formula & space group & system & method & result \\
\hline
CuInCl4 & I-4, tetragonal & - & HSE06 & computed min. direct gap 2.78 eV \\
BiF5 (bismuth pentafluoride) & I4/m, tetragonal & - & HSE06 & computed VBM–CBM gap 4.67 eV \\
Ca4Ga3Te & Cmcm, orthorhombic & - & PBE & computed VBM–CBM gap 0.00 eV \\
cubic perovskite SrNbO3 & Pm-3m & - & r²SCAN & CIELAB a* − b* -25 \\
NaAgAs2Te4 & C2/m & - & r2SCAN+rVV10 & computed min. direct gap 0.54 eV \\
Ca2CuZn & Pmma, orthorhombic & - & r2SCAN+rVV10 & current spin polarisation (positive for majority spin) 0.0 %; RMS Fermi velocity vF,rms 5.05 10⁵ m/s; lowest plasma frequency ωp along any direction 3.40 eV; resistivity × mean free path (ρλ) 15.6 10⁻¹⁶ Ω m²; resistivity × electron MFP, best axis 11.3 10⁻¹⁶ Ω m²; ρ0λ along the worst transport axis 23.4 10⁻¹⁶ Ω m² \\
NaBaNiGa & Cmcm, orthorhombic & wavelength: 633, thickness: 10 & r2SCAN, from the optical spectrum & plasma frequency ωp of the free electrons 2.45 eV \\
MgSn3Te4 & Pm-3m & - & r²SCAN & E_f -0.42 eV/atom \\
CaFe2O4-type BaLa2O4 & - & - & HSE06 & total (electronic + ionic) dielectric constant 31.1 \\
CaTa2O6 (calcium metatantalate) & P-3, trigonal & - & r²SCAN & net spin moment 0.00 μ_B/atom \\
Ac2ZnGeO6 & Fm-3m & - & r²SCAN & cell volume per atom 12.4 Å3/atom \\
Sr2La2Sb3 & I-4, tetragonal & - & r²SCAN & net spin moment 0.00 μ_B/atom \\
LiZn7 & Fm-3m, cubic & - & r²SCAN & net spin moment 0.00 μ_B/atom \\
Ge2Sb2Se3S2 & P-3m1, trigonal & - & optB86b-vdW & E_f -0.27 eV/atom \\
Li2BiSe2Br & R3m, rhombohedral & - & r²SCAN & computed VBM–CBM gap 1.27 eV \\
CuNiMn2O6 & R3, rhombohedral & - & PBEsol, harmonic & lowest Γ-point optical phonon frequency (PBEsol, negative if imaginary) 165 cm^-1; highest Γ-point phonon frequency without LO-TO splitting (PBEsol) 623 cm^-1; lowest phonon frequency at cell-doubling q-points (PBEsol, negative if imaginary) 85 cm^-1; most negative phonon frequency (PBEsol, 0 if no imaginary modes) 0 cm^-1; maximum lattice vibrational frequency at the PBEsol level 629 cm^-1; average phonon wavenumber in GGA-PBEsol 376 cm^-1 \\